DFT results

Calculations on the S–O complex (S_N–O_N) in wurtzite AlN [P63mc, No. 186] (charge 0, C1 symmetry) with r2SCAN meta-GGA yield a mean separation of the defect's oxygen atom from 2 neighbouring aluminum atoms of 1.774 angstrom and a net spin magnetic moment of 0 Bohr magnetons.